Calculated properties

Compound, Space group, System, Method, Remark, Result
SiC, Cm, "Sb substituting for Si (site 3 of 4), 1 in 16", PBEsol, -, total magnetic moment per cell 0.999 Bohr magnetons; largest atomic spin magnetic moment 0.135 Bohr magnetons
Li2TaNbO6, R3, "W substituting for Nb, 1 in 4", PBEsol, doubtful, total magnetic moment per cell 0.331 Bohr magnetons; largest atomic spin magnetic moment 0.168 Bohr magnetons
caesium hexafluorosilicate, "Fm3̄m, No. 225", "neutral cesium vacancy defect, periodic cell with 36 atoms", r2SCAN+rVV10, -, total magnetic moment per cell 1 Bohr magnetons; largest atomic spin magnetic moment 0.046 Bohr magnetons
Ga6P2AsSb3, P3m1, "neutral Ga-on-P antisite (site 1 of 2), 36-atom cell", PBEsol, -, total magnetic moment per cell 0.000 Bohr magnetons; largest atomic spin magnetic moment 0.000 Bohr magnetons
GaAlO₃, "P1̄, No. 2", "substitutional lead impurity at the aluminum site, 1 in every 6 substituted", PBE, -, total magnetic moment per cell 0.926 Bohr magnetons; largest atomic spin magnetic moment 0.236 Bohr magnetons
HgZnSeTe, "R3m, No. 160", "substitutional bismuth impurity at the tellurium site, 1 in every 7 substituted", PBEsol, doubtful, total magnetic moment per cell 0.203 Bohr magnetons; largest atomic spin magnetic moment 0.036 Bohr magnetons
KInTe2, I4/mcm, "Pb substituting for In, 1 in 8", PBEsol, doubtful, total magnetic moment per cell 0.494 Bohr magnetons; largest atomic spin magnetic moment 0.045 Bohr magnetons
diamond-cubic germanium, -, "neutral germanium self-interstitial, periodic cell with 32 atoms", PBEsol, doubtful, total magnetic moment per cell 0.208 Bohr magnetons; largest atomic spin magnetic moment 0.022 Bohr magnetons
Hf3Zr2Se10, P-3m1, "neutral H interstitial, 45-atom cell", r2SCAN, doubtful, total magnetic moment per cell 0.329 Bohr magnetons; largest atomic spin magnetic moment 0.037 Bohr magnetons
zirconium oxide, "Ccce, No. 68", "neutral zirconium vacancy defect, +2% biaxial strain in the (110) plane, 24-atom supercell", LDA, -, total magnetic moment per cell 4 Bohr magnetons; largest atomic spin magnetic moment 0.509 Bohr magnetons
TiNbCo₃Al₃, "R3̄m, No. 166", "substitutional nickel impurity at the cobalt site, 1 in every 12 substituted", vdW-DF-C09, doubtful, total magnetic moment per cell 0.194 Bohr magnetons
KH₃F₄, "R3̄c, No. 167", "neutral fluorine vacancy defect (next to 1 H), periodic cell with 32 atoms", PW91, -, total magnetic moment per cell 1 Bohr magnetons; largest atomic spin magnetic moment 0.818 Bohr magnetons
Mn₂GaAlSn₂, "P4mm, No. 99", "neutral tin-on-gallium antisite, periodic cell with 24 atoms", r2SCAN, doubtful: two programs disagree under PBEsol, total magnetic moment per cell 25.54 Bohr magnetons
alpha-quartz SiO2, P3221, "Ga substituting for Si, 1 in 9", PBE+D3(BJ), -, total magnetic moment per cell 1 Bohr magnetons; largest atomic spin magnetic moment 0.188 Bohr magnetons
beta-trigermanium tetranitride, -, "neutral nitrogen vacancy defect (site 2 of 2), periodic cell with 28 atoms", r2SCAN, "doubtful: the moment doesn't fit the electron count, so bands are partly filled on this k-mesh", total magnetic moment per cell 0.555 Bohr magnetons; largest atomic spin magnetic moment 0.075 Bohr magnetons
ice VIII (dihydrogen monoxide), -, "substitutional nitrogen impurity at the oxygen site, 25% N substitution", PBE+D3, -, total magnetic moment per cell 1 Bohr magnetons; largest atomic spin magnetic moment 0.315 Bohr magnetons